DFT results

a-HfO2 with a surface OH coverage of 6.7 per nm², reaction O-H* + HfCl4 → O-HfCl3* + HCl at a full inhibitor layer of 1,2,4-triazole (bound by triazole + OH* → C2H2N3* + H2O; 4.2 per nm²), less one molecule per cell,, 1.19 nm² cell by rev-vdW-DF2//r2SCAN+rVV10 (remark: not checked against measurements; an unconfirmed saddle; one patch of a glass that a learned potential made) => ΔE‡ relative to the separated reactants -0.04 eV, ΔE‡ (from the adsorbed state) 1.21 eV, shift of the transition-state energy by the inhibitor, inhibited less uninhibited surface, each at its best site 1.28 eV